Calculated properties

| Formula | Theory | Remark | Result |
|---|---|---|---|
| asymmetric 33.6° grain boundary (-2 -13 5)/(-3 -3 2) (Σ33) in L12 Zr3Al | PBEsol + Landauer transport | the same calculation in r2SCAN missed its lab check on pure metals' clean boundaries; a lower structure may exist; may depend on the cell's size | specific resistance 2.94 fΩ m²; mean electron reflection probability (incident from the (-2 -13 5) grain) 60.4 %; mean electron reflection probability (incident from the (-3 -3 2) grain) 59.2 %; Landauer conductance per area 0.2031 ×10¹⁵ S/m² |
| symmetric tilt boundary on the (10-15) plane of hcp titanium, rotation axis [1-210] | PBEsol + Landauer transport | the same calculation in r2SCAN missed its lab check; its magnetic state is unsure | specific resistance 1.93 fΩ m²; mean electron reflection probability 57.6 %; Landauer conductance per area 0.2993 ×10¹⁵ S/m² |
| (3 1 0) APB with antiphase vector 1/2[1 -1 1] in OsAl (CsCl prototype) | PBEsol with spin–orbit coupling + Landauer transport | the same calculation in r2SCAN missed its lab check on pure metals' clean boundaries | specific resistance 2.34 fΩ m²; mean electron reflection probability 74.2 %; Landauer conductance per area 0.3165 ×10¹⁵ S/m² |
| Σ11 (7 7 10)/(1 1 14)[1-10] asymmetric tilt grain boundary in bcc W | r2SCAN + Landauer transport | this method missed its lab check; may not be converged | specific resistance 1.73 fΩ m²; mean electron reflection probability (incident from the (7 7 10) grain) 58.8 %; mean electron reflection probability (incident from the (1 1 14) grain) 60.8 %; Landauer conductance per area 0.3460 ×10¹⁵ S/m² |